Simulation summary

compound, system, theory, remark, vacuum level (VL) offset of the +P face with respect to the −P face [eV]
a free-standing (101) film of 8 cation layers cut from polar orthorhombic (Pca21) Hf0.5Zr0.5O2, "polar axis c, Hf and Zr in alternate planes, bare", PBEsol on r2SCAN+rVV10 geometries, not checked against measurements; it may have no barrier to the lower form; only metastable, -1.96